Calculated properties

| compound | space group | system | functional | remark | result |
|---|---|---|---|---|---|
| tetragonal YRuSn3 | I4mm | - | DFT (PBEsol) | - | density of states within about 0.2 eV of the Fermi level 0.384 states/eV per atom; shear modulus (Hill average) 14.91 GPa; Young's modulus (Hill average) 42.33 GPa; elastic constant C11 118.3 GPa; elastic constant C12 68.98 GPa; elastic constant C13 73.40 GPa |
| Y4AuAl3 | P4/mmm | (110) surface, 5.0 Å film | TM | doubtful | density of states within about 0.2 eV of the Fermi level 0.822 states/eV per atom |
| (10-10) trigonal Y3AsS2 surface | P-3m1 | 3.4 Å slab | DFT-LDA | doubtful | density of states within about 0.2 eV of the Fermi level 0.231 states/eV per atom |
| tetragonal SrPdAuSi2 | I-4m2 | - | HSE06 hybrid DFT | - | density of states within about 0.2 eV of the Fermi level 0.356 states/eV per atom |
| (110) tetragonal TiMoN surface | I41md | 5.9 Å slab | r2SCAN meta-GGA | - | density of states within about 0.2 eV of the Fermi level 0.872 states/eV per atom |
| TaPt2Si3 | - | (010) film, about 9 Å thick (on the ordered crystal's own axes) | DFT-LDA | - | density of states within about 0.2 eV of the Fermi level 0.423 states/eV per atom |
| (100) tetragonal ScGeO surface | P4/nmm | 7.4 Å slab | vdW-DF-C09 | - | density of states within about 0.2 eV of the Fermi level 0.324 states/eV per atom |
| In5N2As2Sb | Cm | - | r2SCAN+rVV10 | - | density of states within about 0.2 eV of the Fermi level 0.096 states/eV per atom |
| (110) tetragonal ordered Hf0.5Zr1.5Pd surface | P4mm | 7.0 Å slab | MS-PBEl | - | density of states within about 0.2 eV of the Fermi level 1.161 states/eV per atom |
| (001) orthorhombic FeAl5 surface | Pmma | 13.9 Å slab | r2SCAN+rVV10 | - | density of states within about 0.2 eV of the Fermi level 0.464 states/eV per atom |
| FeCo4 | I4/m | - | BEEF-vdW | - | density of states within about 0.2 eV of the Fermi level 0.985 states/eV per atom; spin polarisation near the Fermi level -74.27 %; largest spin moment on one atom 2.644 μB |
| (110) tetragonal Ti2Nb3N5 surface | I4/mmm | 4.3 Å slab | DFT (PBEsol) | - | density of states within about 0.2 eV of the Fermi level 0.642 states/eV per atom |